DFT results

the spin-polarised Bethe-Salpeter equation (on G0W0's levels from HSE06) predicts that CaMg14NiO16 in Pmmm has an E_dd (lowest exciton, BSE) of 0.80 eV.
the spin-polarised Bethe-Salpeter equation (on G0W0's levels from HSE06) predicts that CoTi2O5 in Cmcm has an E_dd (lowest exciton, BSE) of 0.09 eV.
the spin-polarised Bethe-Salpeter equation (on G0W0's levels from HSE06) gives Ba3CrO5 in I4/mcm an E_dd (lowest exciton, BSE) of 0.90 eV.
the spin-polarised Bethe-Salpeter equation (on G0W0's levels from HSE06) gives SrV2O5 in Pmmn an E_dd (lowest exciton, BSE) of 1.03 eV.